Computed values

gamma′-GaSe, ultrathin sheet, 1-layer / HSE06+D3 / ionisation energy 6.29 eV; vs experiment: GaSe (phase not stated): ionisation energy = 5.4 eV